First-principles data

## lithium lutetium ruthenium hydride (LiLuRuH₆) (space group F-43m)
PBEsol results
static dielectric constant: 12.8

## magnesium carbide (Mg₂C) (space group Fm-3m), +1.5% isotropic strain within the (110) plane
PET-OMat-S (machine-learned potential) results
volume: 13.9 Å³/atom